DFT results

According to r²SCAN, tellurobismuthite (Bi2Te3) has an energy required to separate the solid into free neutral atoms of 2.55 eV per atom. In experiments on it, the cohesive energy is 2.34 eV per atom (heats of formation).